[MACE-MPA-0+D3(BJ) (machine-learned potential)] CaOCl (C2/m): E_f = -2.5 eV atom⁻¹